Computed values

Task: estimate the r²SCAN+U result for tetragonal RhMoO4 in I41md.
Answer: electron effective mass 1.70 electron masses